Simulation summary

amorphous In-Ga-O with In:Ga = 1:5, In atom (neighbours O at 2.05, 2.10, 2.11, 2.16, 2.25 and 2.36 Å; nearest metal Ga at 3.00 Å), quenched sample no. 1, free of defects
functional: r2SCAN ΔSCF
remark: not checked against measurements; a learned potential made the glass
ΔEB(In 3d) with respect to the pristine-film In average: -0.38 eV

Sn5 cluster on Mo(110), minimum-energy configuration found, non-reacted with the surface
functional: r2SCAN+rVV10
remark: this method missed its lab check
per-atom dissociation energy of the supported cluster into isolated adatoms: 0.09 eV
energy to remove one atom from the cluster as an isolated adatom: -0.04 eV
cohesive energy per atom of the adsorbed cluster, including its bonding to the surface, vs. free atoms (positive = bound): 4.74 eV
E_3 + E_2 − EN (adsorbed clusters, N the total number of atoms): -0.08 eV

amorphous InGaZnO₄ (a-InGaZnO₄), Ga atom (bonded to 4 O; 2.97 Å from the defect) at an O vacancy (charge +2; the missing O was bonded to 2 In and 1 Ga; nearest metals Ga at 2.4 Å, In at 2.5 Å, In at 2.5 Å, Ga at 3.0 Å and Zn at 3.1 Å)
functional: r²SCAN
remark: such values missed their lab check; a learned potential made the glass
⁷¹Ga quadrupole coupling constant (C_Q): 23.1 MHz
quadrupolar asymmetry: 0.20

bare Si(100), with buckled dimers (p(2×2)), Se atom (in HSe; bonded to H, and to Si of the surface) of reacted H2Se (split into HSe (on Si) and H (on Si)), coverage 0.85 per nm²
functional: r2SCAN ΔSCF on r2SCAN+rVV10 geometries
remark: not checked against measurements; other products may be lower
shift in Se 3d5/2 core ionisation energy relative to selenium attached to 2 H in H₂Se gas: -2.91 eV
initial-state Se 3d5/2 chemical shift referenced to Se bonded to 2 H atoms in the free H₂Se molecule: -0.04 eV
final-state relaxation contribution to the Se 3d5/2 chemical shift from selenium bonded to 2 hydrogen atoms in the free H₂Se molecule: -2.87 eV

CF₂/m-ZrO₂(1̄11) (clean surface), coverage 0.75 per nm², reacted: split into CF (on O and Zr) and F (on Zr), 1 C-F bond opened
functional: RPBE-D3//r2SCAN+rVV10
remark: not checked against measurements; other products may be lower
adsorption energy of the reacted state relative to the gas-phase molecule (negative if exothermic): -2.75 eV

pristine (100) surface of TiN, reaction SiMe2(tBu)(NMe2) → C8H20NSi* + H* (by C-H scission, with the H going to the surface's N; SiMe2(tBu)(NMe2) = (tert-butyl)(dimethylamino)dimethylsilane), lateral cell area: 1.16 nm²
functional: rev-vdW-DF2//r2SCAN+rVV10
remark: r2SCAN+rVV10 missed its lab check on barriers
barrier height measured from the adsorbed state: 1.14 eV
ΔE‡ relative to the separated reactants: 0.27 eV

freestanding HfO₂ membrane with (111) faces and 5 cation layers, derived from the polar oIII polymorph (Pca2_1), polar c axis, 1×2 supercell, 3 F⁻ adsorbed on the positive surface and as many O replaced by F on the negative surface per 90 Å² cell
functional: r2SCAN+rVV10
remark: not checked against measurements
average bond length d_avg of F coordinated to 2 metal atoms at the surface with positive polarization charge: 2.15 Å
mean Bader charge of 2-coordinate fluorine at the positively polarised face: -0.77 e
average bond length d_avg of O coordinated to 2 metal atoms at the surface with positive polarization charge: 2.00 Å
mean Bader charge of 2-coordinate oxygen at the positively polarised face: -1.27 e
average bond length d_avg of O coordinated to 3 metal atoms at the surface with positive polarization charge: 2.17 Å
mean Bader charge of 3-coordinate oxygen at the positively polarised face: -1.32 e

amorphous In-Ga-O with In:Ga = 1:1, O atom (bonded to 1 In and 2 Ga; 3.70 Å from the defect) at interstitial H (charge +1; as a hydroxyl; nearest metals In at 2.7 Å, In at 2.7 Å, In at 2.9 Å, Ga at 2.9 Å and In at 3.0 Å)
functional: r²SCAN
remark: such values missed their lab check; a learned potential made the glass
nuclear quadrupole coupling constant C_Q of ¹⁷O: 6.36 MHz
quadrupolar asymmetry: 0.25